DFT results

monoclinic ZrO2(001) hydroxylated to 7.5 bridged OH groups/nm², Zr atom (in C9H24N3Zr; bonded to 3 N, and to 3 O of the surface) of the adsorbed product of the step O-H* + Zr(NEtMe)4 → O-Zr(NEtMe)3* + HNEtMe, coverage 0.93 per nm²
functional: r2SCAN on r2SCAN+rVV10 geometries
remark: the product may have lower forms
Bader charge of Zr (ground state): 2.50 e
Bader charge of Zr (with the core hole, counting its charge): 2.45 e
adsorbate's gain of Bader electrons with the core hole (which overstates the charge transfer): 0.31